Computed values

1. rhombohedral ZnSnO3 (zinc metastannate) in R32: DFT-r2SCAN electron effective mass 0.22 mₑ
2. rhombohedral Be2Zn3SSe4 in R3m: DFT-r2SCAN electron effective mass 0.20 mₑ
3. rhombohedral BaLa2SnO6 in R3, +1.5% uniaxial strain along [0001]: DFT-r2SCAN static relative permittivity 18.6
4. Zn2Cd2OTe3 in C2: MACE-MPA-0 (machine-learned potential) (remark: without LO-TO splitting) ω_max(Γ) 409 cm^-1
5. monoclinic Ti2TaAl3 in P2/m: DFT-r2SCAN formation enthalpy -0.41 eV atom⁻¹
6. Ni5PTe2 in I4/mmm, on the lattice of Ni5AsTe2: rVV10 electronic density of states near the Fermi level (within about 0.2 eV) 0.786 states/eV per atom
7. ZrN in R3m: optB88-vdW electronic density of states near the Fermi level (within about 0.2 eV) 0.134 states/eV per atom
8. stannite CZGSe in I-42m, on the lattice of Cu2ZnSnSe4: HSE03 calculated E_gap 0.45 eV [lab value: unstrained Cu2ZnGeSe4 (phase not stated): band gap = 1.63 eV (direct)]